With a mean-field microkinetic model on optB88-vdW//rev-vdW-DF2 (worse than guessing on published processes), we obtain for thermal TiSi2 ALD on Si-terminated C49-TiSi2(021) (a < c < b) using TiCl4/SiH2Cl2 cycles (doses: 10 Pa for 2 s then 100 Pa for 10 s, with 5 s purges) (remark: this model missed its lab check; saturation is unsure, as dense layers rebuild the surface; no growth of TiSi2, with solid TiCl3 favoured; that may be false, as this functional puts deposition too far uphill; not yet steady) a net Si growth per cycle (200 °C) of -0.0097 atoms/nm² and a net Ti growth per cycle (200 °C) of 0.00 atoms/nm².